According to HSE06 on r2SCAN geometries, a Zn atom (bonded to 4 O; 3.81 Å from the defect) at an O vacancy (charge 0; the missing O was bonded to 1 In, 1 Ga and 2 Zn; nearest metals Zn at 1.4 Å, Zn at 1.7 Å, In at 2.3 Å, Ga at 2.7 Å and Ga at 3.1 Å) in amorphous InGaZnO4 (cooled at 3 K/ps) (remark: such values missed their lab check; a learned potential made the glass; includes a lasting rearrangement of the glass) has a zinc-67 quadrupolar coupling C_Q of 25.3 MHz.